According to r2SCAN+D3(BJ), SnS2 (R-3m) (+1.2% uniaxial strain along [1-100]) has an energy relative to the unstrained cell of 1.218 meV/atom and a uniaxial stress, positive in tension of 1.448 GPa. According to MACE-MPA-0 (machine-learned potential), FeCo3Ni4 (Immm) (under biaxial strain of +1.6% in the (100) plane) has an energy relative to the unstrained cell of 3.922 meV/atom and a mean in-plane stress, positive in tension of 3.394 GPa. According to r2SCAN, Ba2SrIn2As4 (C2/m) (under biaxial strain of +2.4% in the (001) plane) has an energy relative to the unstrained cell of 8.494 meV/atom and a mean in-plane stress, positive in tension of 1.850 GPa. According to optB86b-vdW, hexagonal lanthanum oxysulfide (P-3m1) (biaxially strained by +4.5% in the (0001) plane, cell otherwise fixed) has an energy relative to the unstrained cell of 52.16 meV/atom and a mean in-plane stress, positive in tension of 8.543 GPa. According to PET-OMat-S+D3(BJ) (machine-learned potential), CaPS3 (R-3) (uniaxial ε_[1-100] = +4.5%, ε_⊥ = 0) has an energy relative to the unstrained cell of 9.592 meV/atom and a uniaxial stress, positive in tension of 2.926 GPa. At the r2SCAN level, CoPtNi2Si4 (Pm) (uniaxial ε_[100] = +2%, ε_⊥ = 0) (remark: doubtful) shows an energy relative to the unstrained cell of 4.845 meV/atom. At the r2SCAN level, TiPdGe (Pnma) (uniaxial [001] strain of +0.5%) shows an energy relative to the unstrained cell of 0.244 meV/atom and a uniaxial stress, positive in tension of 1.063 GPa. According to MACE-MPA-0+D3(BJ) (machine-learned potential), C14H18Ag2Cl4N2 (C2/m) (under biaxial strain of +3% in the (001) plane) has an energy relative to the unstrained cell of 1.963 meV/atom and a mean in-plane stress, positive in tension of 0.836 GPa. At the MACE-MPA-0 (machine-learned potential) level, Ti4MoCu3 (P4/mmm) (uniaxial [100] strain of -0.8%) shows an energy relative to the unstrained cell of 0.267 meV/atom and a uniaxial stress, positive in tension of -0.706 GPa. According to PBEsol, NaRhF6 (R-3) (-0.5% biaxial strain in the (0001) plane) (remark: doubtful: the cell may not be fully relaxed) has an energy relative to the unstrained cell of 0.243 meV/atom. According to MEAM (force field), D024 TiPt3 (under biaxial strain of +0.5% in the (10-10) plane) has an energy relative to the unstrained cell of 0.860 meV/atom and a mean in-plane stress, positive in tension of 1.776 GPa. According to PBEsol, beta-cristobalite SiO2 (I-42d) (+2.25% shear strain between [100] and [001]) has an energy relative to the unstrained cell of 0.538 meV/atom and a shear stress of 0.513 GPa.